monoclinic ZrO2, gallium replacing zirconium, charge +1, spin 1, about C1 symmetry, nucleus: O with 3 Zr at 2.03 to 2.18 Å, 2.89 Å from the atom with the most spin by HSE06 hybrid DFT (remark: a lower, rearranged state exists) => p-projected spin magnetization within the atom's PAW sphere 0.023 electrons
theta-Al2O3, defect pair of interstitial hydrogen and interstitial hydrogen, charge -1, spin 1/2, about C1 symmetry, nucleus: O with 3 Al at 1.77 to 1.88 Å, 2.26 Å from the atom with the most spin by HSE06 hybrid DFT (remark: this charge is never the stable one) => p-projected spin magnetization within the atom's PAW sphere 0.030 electrons